DFT results

gas-phase reaction Ti(NMe2)(OMe)3 → Ti(OMe)3 + NMe2 / a collision-limit estimate on ωB97M(2)//PBE0-D3(BJ) (remark: not checked against measurements) / upper bound on log10(k∞/s⁻¹) at 200 °C: -11.6 / upper bound on log10(k∞/s⁻¹) at 300 °C: -5.9 / upper bound on log10(k∞/s⁻¹) at 400 °C: -1.9
gas-phase reaction InH3(NH2Me) → InH3 + MeNH2 / a collision-limit estimate on r2SCAN-D4//PBE0-D3(BJ) (remark: not checked against measurements) / upper bound on log10(k∞/s⁻¹) at 200 °C: 7.2 / upper bound on log10(k∞/s⁻¹) at 300 °C: 8.8 / upper bound on log10(k∞/s⁻¹) at 400 °C: 10.0
gas-phase reaction Zr(NMe2)4 → Zr(NMe2)3 + NMe2 / a collision-limit estimate on PBE0-D3(BJ) (remark: not checked against measurements) / upper bound on log10(k∞/s⁻¹) at 200 °C: -19.3 / upper bound on log10(k∞/s⁻¹) at 300 °C: -12.5 / upper bound on log10(k∞/s⁻¹) at 400 °C: -7.8
gas-phase reaction Ta(SiH3)Cl4 → Ta(SiH3)Cl3 + Cl / a collision-limit estimate on ωB97M(2)//PBE0-D3(BJ) (remark: not checked against measurements) / upper bound on log10(k∞/s⁻¹) at 200 °C: -24.7 / upper bound on log10(k∞/s⁻¹) at 300 °C: -17.4 / upper bound on log10(k∞/s⁻¹) at 400 °C: -12.4